Calculations on the dissociation of gas-phase ZrHF⁺ into ZrF⁺ and H with ωB97M-V//ωB97X-D3(BJ) (remark: not checked against measurements) yield an E_diss at 0 K of 2.77 eV. Calculations on a pair of neutral Sc and I atoms in vacuum (lowest electronic state found, unrestricted calculation) with scalar-relativistic r2SCAN yield a total spin squared ⟨S²⟩ at an interatomic distance of 1.2 Å of 6.01, a total spin squared ⟨S²⟩ at an interatomic distance of 1.3 Å of 2.19, a total spin squared ⟨S²⟩ at an interatomic distance of 1.4 Å of 2.01, a total spin squared ⟨S²⟩ at an interatomic distance of 1.5 Å of 2.01, a total spin squared ⟨S²⟩ at an interatomic distance of 1.6 Å of 2.01 and a total spin squared ⟨S²⟩ at an interatomic distance of 1.8 Å of 0.00. With PBE0-D3(BJ)//ωB97X-D3(BJ), we obtain for the gas-phase ion-pair formation e⁻ + MoO2(acac) → MoO(acac)⁺ + O⁻ + e⁻ (acac: acetylacetonato) (remark: not checked against measurements) a thermodynamic threshold (T = 0 K) of 11.42 eV. With DFT-r2SCAN, we obtain for a freestanding (110) thin film (t = 0.47 nm) of Ta (Im-3m) (2 monolayers, 300 K, transport along [1-1-1]) (remark: not checked against measurements) a ballistic-limit G/W (chemical potential shift Δμ = -0.2 eV) of 10.1 G₀/nm, a ballistic-limit G/W (chemical potential shift Δμ = -0.1 eV) of 10.4 G₀/nm, a ballistic-limit G/W (chemical potential shift Δμ = +0.1 eV) of 9.92 G₀/nm and a ballistic-limit G/W (chemical potential shift Δμ = +0.2 eV) of 9.52 G₀/nm. Calculations on the aqueous conversion of [Ce(H2PO4)(OH)(H2O)6]²⁺ (dodecahedral, singlet, ligand bound by 1 phosphoryl O, protonated at phosphoryl O ×2) to [Ce(H2PO4)(OH)(H2O)7]²⁺ (tricapped trigonal prismatic, singlet, ligand bound by 1 phosphoryl O, protonated at phosphoryl O ×2) (balanced by liquid water; ligand, in any protonation state: phosphate) with PBE0-D3(BJ)/SMD//B3LYP-D4 with no outer waters (remark: not checked against measurements) yield a standard Gibbs free energy change at 25 °C of 17.4 kJ/mol. Calculations on the CdBr2 (top)/InSe (bottom) bilayer with antiparallel orientation and AbbA AcB stacking (stacking listed bottom to top, anions in uppercase, layers strained to a common in-plane lattice constant) with rev-vdW-DF2 (remark: not checked against measurements) yield a potential step (top vacuum minus bottom vacuum) of 20.6 mV. Calculations on bis(cyclopentadienyl)dihydridomolybdenum adsorbed on methylated a-SiO2 representing SiOCH, with surface densities of 2.8 nm⁻² for Si-CH3 and 1.4 nm⁻² for OH (supercell area of 1.45 nm²) with transition-state theory on ωB97M-V//r2SCAN+rVV10 (remark: not checked against measurements; one patch of a glass that a learned potential made; the slab may have a lower form) yield an Arrhenius parameter E_a of molecular desorption at 250 °C of 0.83 eV, a log10(k_des/s⁻¹) for molecular desorption at 150 °C of 7.3, a log10(k_des/s⁻¹) for molecular desorption at 250 °C of 9.2, a log10(k_des/s⁻¹) for molecular desorption at 350 °C of 10.5 and a log10(k_des/s⁻¹) for molecular desorption at 450 °C of 11.4. With PBE0-D3(BJ)//ωB97X-D3(BJ), we obtain for the gas-phase ion-pair formation e⁻ + SeHI → SeI⁺ + H⁻ + e⁻ (remark: not checked against measurements) a thermodynamic threshold (T = 0 K) of 10.99 eV.